DFT results

- K$_3$Bi$_2$V$_3$O$_{12}$(010) surface [C2/c, no. 15]: r2SCAN meta-GGA surface energy σ 0.4 J m-2
- CsTl$_3$Sn$_4$S$_6$(22$\bar{1}$) surface [P2$_1$, no. 4]: r2SCAN+rVV10 surface energy σ 0.3 J m-2
- GdMnNi2Cu2 [Imm2], (112) surface: r2SCAN meta-GGA surface energy σ 1.7 J m-2
- V$_5$Mn$_7$Fe$_4$(210) surface [P$\bar{4}$3m, no. 215]: r2SCAN meta-GGA surface energy σ 2.1 J m-2
- wurtzite-derived Mg$_2$SbN$_3$(001) surface: r2SCAN+rVV10 (remark: may be polar) surface energy σ 1.8 J m-2
- Ba$_2$Te$_7$O$_{16}$(201) surface [C2, no. 5]: r2SCAN meta-GGA surface energy σ 0.4 J m-2
- Li$_2$Ag$_4$Te$_3$(10$\bar{2}$) surface [P2/c, no. 13]: r2SCAN+D4 surface energy σ 0.3 J m-2
- NbS(10$\bar{1}$1) surface [P$\bar{6}$m2, no. 187]: r2SCAN meta-GGA surface energy σ 1.1 J m-2
- ZnInF$_3$(10$\bar{1}$2) surface [P6$_3$/mmc, no. 194]: r2SCAN meta-GGA surface energy σ 0.3 J m-2
- Co$_5$B$_{16}$(011) surface [Pmma, no. 51], spin-paired calculation: r2SCAN meta-GGA surface energy σ 2.5 J m-2
- Ba$_3$Bi$_4$O$_{12}$(100) surface [Im$\bar{3}$m, no. 229]: r2SCAN meta-GGA surface energy σ 0.7 J m-2
- Ag$_2$Se(100) surface [I4$_1$32, no. 214]: r2SCAN meta-GGA surface energy σ 0.3 J m-2
- ZrNb$_8$(310) surface [I4/mmm, no. 139]: r2SCAN meta-GGA surface energy σ 2.2 J m-2
- Ba$_2$Hg(BO$_3$)$_2$(001) surface [Pbca, no. 61]: r2SCAN meta-GGA surface energy σ 0.4 J m-2
- Hf$_2$Ni(301) surface [I4/mcm, no. 140], spin-paired calculation: r2SCAN meta-GGA surface energy σ 2.2 J m-2
- LaNi$_2$B$_2$C(213) surface [I4/mmm, no. 139], spin-paired calculation: r2SCAN meta-GGA surface energy σ 1.6 J m-2
- wurtzite GaAs(11$\bar{2}$0) surface [P6$_3$mc, no. 186]: r2SCAN meta-GGA surface energy σ 0.6 J m-2 [measured: GaAs (F-43m): surface energy 0.73 J/m² (single crystal, (110) face, indentation bend fracture)]
- ScIr$_2$In(331) surface [Fm$\bar{3}$m, no. 225]: r2SCAN meta-GGA surface energy σ 1.9 J m-2
- LiY$_2$Au$_6$(114) surface [I4/mmm, no. 139]: r2SCAN meta-GGA surface energy σ 1.0 J m-2
- InGa3N4 [Pmn21], (120) surface: r2SCAN meta-GGA surface energy σ 1.8 J m-2
- Cu$_2$Be$_{13}$Te$_{14}$(011) surface [Pm, no. 6]: r2SCAN meta-GGA surface energy σ 0.5 J m-2
- SiO$_2$(001) surface [C2, no. 5]: r2SCAN meta-GGA (remark: may be polar) surface energy σ 1.4 J m-2 [measured: SiO2 (amorphous): mean surface energy 0.26 J/m² (296 K, total surface energy (enthalpy), heat of solution)]
- CaAu$_4$Zn$_2$(111) surface [I4/mmm, no. 139]: r2SCAN meta-GGA (remark: perhaps lowered by a distortion) surface energy σ 0.9 J m-2
- NbP$_2$(111) surface [C2/m, no. 12]: GGA-PBEsol surface energy σ 1.6 J m-2